First-principles data

According to DFT (LDA), a neutral P-on-Cl antisite in Ba2PCl (R-3m) (28-atom cell) has a net spin moment of the cell of 2 μB.
At the DFT (PBE) level, vanadium substituting for Sn in Hf1 O8 Si2 Sn1 (I-4m2) (1 of 4 replaced) shows a net spin moment of the cell of 1 μB and a largest spin moment on one atom of 0.890 μB.
According to r²SCAN+D3(BJ), As substituting for S in β-Zr2N2S (12.5% As doping) (remark: doubtful) has a net spin moment of the cell of 0.353 μB and a largest spin moment on one atom of 0.118 μB.
According to DFT (PBE), a neutral N interstitial in Al9 Co2 Eu1 (P6/mmm) (cell size N_atoms = 24) has a net spin moment of the cell of 13.59 μB and a largest spin moment on one atom of 6.516 μB.
According to DFT (PBEsol), Cu substituting for Ni in Ni1 O1 (R-3m) (1 of 14 replaced) has a net spin moment of the cell of 1 μB and a largest spin moment on one atom of 1.284 μB.
According to DFT (PBE), a neutral missing Ge atom in zinc-blende SiGe (cell size N_atoms = 32) (remark: doubtful: the moment doesn't fit the electron count, so bands are partly filled on this k-mesh) has a net spin moment of the cell of 0.665 μB and a largest spin moment on one atom of 0.039 μB.
At the DFT (PBEsol) level, P substituting for O (6-fold site) in Ba1 O6 Sr1 Ti2 (I4mm) (1 of 24 replaced) shows a net spin moment of the cell of 1 μB and a largest spin moment on one atom of 0.325 μB.
According to DFT (r2SCAN), Al substituting for Ge (site 3 of 3) in Ge3 N8 Si3 (Cc) (1 of 6 replaced) (remark: doubtful) has a net spin moment of the cell of 0.499 μB and a largest spin moment on one atom of 0.093 μB.
According to DFT (PBEsol), a neutral H interstitial in rock-salt TlBr (Fm-3m) (32-atom cell) has a net spin moment of the cell of 1 μB.
According to PBE0, Cl substituting for S in Ga2 S1 Se1 (P-6m2) (1 of 8 replaced) (remark: doubtful) has a net spin moment of the cell of 0.500 μB and a largest spin moment on one atom of 0.041 μB.
At the DFT (PBEsol) level, a neutral Pt-on-Ge antisite in Ti2Pt2GeSi (P-4m2) (under -0.75% of biaxial strain in the (001) plane, 48-atom cell) shows a net spin moment of the cell of 1.992 μB and a largest spin moment on one atom of 0.168 μB.
According to DFT (PBE), P substituting for O (site 2 of 3) in CO2 (Ima2) (12.5% P) has a net spin moment of the cell of 1 μB and a largest spin moment on one atom of 0.281 μB.
According to WC, Bi substituting for Sn in As2 K2 Sn1 (C2/c) (1 of 6 replaced) has a net spin moment of the cell of 0.985 μB and a largest spin moment on one atom of 0.069 μB.
According to DFT (PBE), neutral interstitial Al in Al1 Ga1 O6 Sc2 (R3) (cell size N_atoms = 40) has a net spin moment of the cell of 1 μB and a largest spin moment on one atom of 0.259 μB.
At the DFT (LDA) level, a neutral Na vacancy in tetragonal NaTaO3 (P4/mbm) (30-atom cell) (remark: doubtful) shows a net spin moment of the cell of 0.186 μB and a largest spin moment on one atom of 0.016 μB.
At the DFT (PBE) level, Pb substituting for Cu in K5CuSb2 (R-3m) (under +1.2% of biaxial strain in the (0001) plane (on the ordered crystal's own axes), 25% Pb) shows a net spin moment of the cell of 1 μB and a largest spin moment on one atom of 0.514 μB.